First-principles data

1. ordered Ba0.5Sr1.5NiBiO6 (space group P-4m2): PET-OMAD-S (machine-learned potential) (remark: doubtful: the cell and its end members may not have kept one structure) energy of mixing from Ba2NiBiO6 and Sr2NiBiO6 in the Fm-3m structure 1.325 meV/atom
2. BiNiSrBaO6 (space group I-4m2): PET-OMAD-S (machine-learned potential) energy of mixing from Ba2NiBiO6 and Sr2NiBiO6 in the Fm-3m structure 5.470 meV/atom